First-principles data

Q: What does r2SCAN meta-GGA give for Ra$_{2}$PtCmO$_{6}$ (No. 225)?
A: The V$_{zz}$ at the Ra nucleus is 0.00 ×10²¹ V/m², the V$_{zz}$ at the Pt nucleus is 0.00 ×10²¹ V/m², the principal EFG component V$_{zz}$ at the Cm nucleus is 0.00 ×10²¹ V/m², the V$_{zz}$ at the O nucleus is 10.7 ×10²¹ V/m², the asymmetry parameter of the electric field gradient at O is 0.00 and the absolute value of eQV_zz/h at the oxygen nucleus is 6.60 MHz.

Q: What does r2SCAN meta-GGA give for Fr$_{2}$PbTl$_{2}$ (No. 15)?
A: The V$_{zz}$ at the Fr nucleus is 11.8 ×10²¹ V/m², the asymmetry parameter of the electric field gradient at Fr is 0.42, the V$_{zz}$ at the Tl nucleus is 34.8 ×10²¹ V/m², the asymmetry parameter of the electric field gradient at Tl is 0.26, the V$_{zz}$ at the Pb nucleus is 23.3 ×10²¹ V/m² and the asymmetry parameter of the electric field gradient at Pb is 0.35.